{"formula": "hexagonal BN", "case": "interstitial H neighboring Mg substituting for B, lattice parameters fixed at measured values, defect charge -1, total spin 1/2, approximate point group Cs", "xc": "DD-PBE0 on HSE06 geometries", "remark": "this charge is never the stable one", "N↑ − N↓ summed over all B atoms [electrons]": 0.60, "N↑ − N↓ summed over all H atoms [electrons]": 0.00, "N↑ − N↓ summed over all Mg atoms [electrons]": 0.18, "N↑ − N↓ summed over all N atoms [electrons]": 0.21}